First-principles data

With DFT (r2SCAN), we obtain for tetragonal V2CrNi (P4/mmm) a G of 76.5 GPa, a Young's modulus (Y) of 199 GPa, a Poisson's coefficient ν of 0.30, a ρ_calc of 7.14 g/cm³, a hydrostatic bulk modulus of 164 GPa and a universal elastic anisotropy index of 0.05.